| Compound | Space group | System | Theory | Energy relative to the unstrained cell [meV/atom] | Mean in-plane stress, positive in tension [GPa] |
|---|---|---|---|---|---|
| SnSeTe | C2/m, monoclinic | +0.5% (100) biaxial strain | PBEsol | 0.098 | 0.176 |